Computed values

## Al₂PAs (space group #156), -4.5% biaxial strain in the (11-20) plane
DFT-r2SCAN results
CBM effective mass: 0.34 m0

## GaInSc₂O₆ (space group #164)
DFT-PBEsol results
CBM effective mass: 0.28 m0

## PdLi₂P₂O₇ (space group #74), +2.25% uniaxial strain along [100], other dimensions held
DFT-PBE results
CBM effective mass: 3.61 m0

## Al₂GaInO₆ (space group #8), +1.5% biaxial strain in the (010) plane
DFT (LDA) results
CBM effective mass: 0.30 m0

## α-cristobalite-like CO₂ (space group #92), -3.6% biaxial strain in the (001) plane, other dimensions held
DFT (LDA) results
CBM effective mass: 0.83 m0

## Ge2SSe (space group P21/m), -1.6% uniaxial strain along [100]
PW91 results
CBM effective mass: 0.24 m0

## GeSe, sheet, on the lattice of GeS
DFT-r2SCAN results
remark: doubtful
CBM effective mass: 0.26 m0

## SnAl₂CaO₆ (space group #155), at 5 GPa
vdW-DF-cx results
CBM effective mass: 0.32 m0